DFT results

We ran DFT-r2SCAN on Mg5PdZn2 (I4/mcm) (remark: metallic, and in good metals electrons carry most of the heat) and found that its bulk-to-shear modulus ratio is 2.21, its longitudinal speed of sound is 4.81 km/s, its shear wave velocity is 2.56 km/s, its mean acoustic wave velocity is 2.86 km/s, its Debye temperature is 321 K and its amorphous limit of the lattice thermal conductivity is 0.79 W m-1 K-1. When LaY2 (P-3m1) is calculated with DFT-r2SCAN (remark: metallic, and in good metals electrons carry most of the heat), the bulk-to-shear modulus ratio is 1.58, the longitudinal speed of sound is 3.49 km/s, the shear wave velocity is 2.05 km/s, the mean acoustic wave velocity is 2.27 km/s, the Debye temperature is 207 K and the amorphous limit of the lattice thermal conductivity is 0.39 W m-1 K-1. When tetragonal PtAlO4 (platinum aluminum oxide) (I4_1md) is calculated with DFT-r2SCAN, the bulk-to-shear modulus ratio is 2.12, the longitudinal speed of sound is 7.04 km/s, the shear wave velocity is 3.79 km/s, the mean acoustic wave velocity is 4.23 km/s, the Debye temperature is 588 K and the amorphous limit of the lattice thermal conductivity is 1.8 W m-1 K-1. When monoclinic GaTaO4 (gallium tantalum oxide) (C2/m) is calculated with DFT-r2SCAN, the bulk-to-shear modulus ratio is 2.78, the longitudinal speed of sound is 6.46 km/s, the shear wave velocity is 3.19 km/s, the mean acoustic wave velocity is 3.58 km/s, the Debye temperature is 460 K and the amorphous limit of the lattice thermal conductivity is 1.3 W m-1 K-1. We ran DFT-r2SCAN on hexagonal YInO3 (yttrium indium oxide) (P6_3/mmc) and found that its bulk-to-shear modulus ratio is 2.50, its longitudinal speed of sound is 6.42 km/s, its shear wave velocity is 3.28 km/s, its mean acoustic wave velocity is 3.68 km/s, its Debye temperature is 453 K and its amorphous limit of the lattice thermal conductivity is 1.2 W m-1 K-1. When rhombohedral Sr2PdPt3 intermetallic (R-3m) is calculated with DFT-r2SCAN (remark: metallic, and in good metals electrons carry most of the heat), the bulk-to-shear modulus ratio is 2.45, the longitudinal speed of sound is 3.93 km/s, the shear wave velocity is 2.02 km/s, the mean acoustic wave velocity is 2.26 km/s, the Debye temperature is 248 K and the amorphous limit of the lattice thermal conductivity is 0.60 W m-1 K-1. We ran r2SCAN+rVV10 on trigonal BaCa2Sb2 (barium calcium antimonide) (P-3m1) and found that its bulk-to-shear modulus ratio is 1.75, its longitudinal speed of sound is 3.83 km/s, its shear wave velocity is 2.18 km/s, its mean acoustic wave velocity is 2.42 km/s, its Debye temperature is 214 K and its amorphous limit of the lattice thermal conductivity is 0.40 W m-1 K-1. When monoclinic Ca8ZnGa2 intermetallic (C2/m) is calculated with DFT-r2SCAN (remark: metallic, and in good metals electrons carry most of the heat), the bulk-to-shear modulus ratio is 1.48, the longitudinal speed of sound is 4.42 km/s, the shear wave velocity is 2.63 km/s, the mean acoustic wave velocity is 2.92 km/s, the Debye temperature is 276 K and the amorphous limit of the lattice thermal conductivity is 0.54 W m-1 K-1. When rhombohedral Y(HCO2)3 (R3m) is calculated with DFT-r2SCAN, the bulk-to-shear modulus ratio is 2.41, the longitudinal speed of sound is 6.84 km/s, the shear wave velocity is 3.54 km/s, the mean acoustic wave velocity is 3.96 km/s, the Debye temperature is 557 K and the amorphous limit of the lattice thermal conductivity is 1.7 W m-1 K-1. When tavorite-type V(PO4)F is calculated with r2SCAN+U, the bulk-to-shear modulus ratio is 1.40, the longitudinal speed of sound is 6.82 km/s, the shear wave velocity is 4.13 km/s, the mean acoustic wave velocity is 4.57 km/s, the Debye temperature is 601 K and the amorphous limit of the lattice thermal conductivity is 1.6 W m-1 K-1. We ran DFT-r2SCAN on orthorhombic Sr3GaAlSi2 (strontium gallium aluminum silicide) (Imm2) (remark: metallic, and in good metals electrons carry most of the heat) and found that its bulk-to-shear modulus ratio is 1.33, its longitudinal speed of sound is 5.10 km/s, its shear wave velocity is 3.13 km/s, its mean acoustic wave velocity is 3.45 km/s, its Debye temperature is 341 K and its amorphous limit of the lattice thermal conductivity is 0.69 W m-1 K-1. When tetragonal Cr8Mn intermetallic (I4/mmm) is calculated with DFT-r2SCAN (remark: metallic, and in good metals electrons carry most of the heat), the bulk-to-shear modulus ratio is 0.75, the longitudinal speed of sound is 5.82 km/s, the shear wave velocity is 4.03 km/s, the mean acoustic wave velocity is 4.39 km/s, the Debye temperature is 553 K and the amorphous limit of the lattice thermal conductivity is 1.4 W m-1 K-1. When monoclinic Ba7MnFe6F34 (barium manganese iron fluoride) (C2/m) is calculated with r2SCAN+U, the bulk-to-shear modulus ratio is 2.25, the longitudinal speed of sound is 4.48 km/s, the shear wave velocity is 2.37 km/s, the mean acoustic wave velocity is 2.65 km/s, the Debye temperature is 317 K and the amorphous limit of the lattice thermal conductivity is 0.83 W m-1 K-1. We ran r2SCAN+U on In2MoSbO8 (Cmmm) and found that its bulk-to-shear modulus ratio is 2.27, its longitudinal speed of sound is 6.92 km/s, its shear wave velocity is 3.65 km/s, its mean acoustic wave velocity is 4.08 km/s, its Debye temperature is 528 K and its amorphous limit of the lattice thermal conductivity is 1.5 W m-1 K-1. We ran DFT-r2SCAN on monoclinic Y3PtAl3 intermetallic (C2/m) (remark: metallic, and in good metals electrons carry most of the heat) and found that its bulk-to-shear modulus ratio is 2.13, its longitudinal speed of sound is 4.75 km/s, its shear wave velocity is 2.55 km/s, its mean acoustic wave velocity is 2.85 km/s, its Debye temperature is 298 K and its amorphous limit of the lattice thermal conductivity is 0.68 W m-1 K-1. We ran DFT-r2SCAN on hexagonal Zr3NiRh2Al3 intermetallic (P-62m) (remark: metallic, and in good metals electrons carry most of the heat) and found that its bulk-to-shear modulus ratio is 2.51, its longitudinal speed of sound is 5.91 km/s, its shear wave velocity is 3.01 km/s, its mean acoustic wave velocity is 3.37 km/s, its Debye temperature is 393 K and its amorphous limit of the lattice thermal conductivity is 1.0 W m-1 K-1.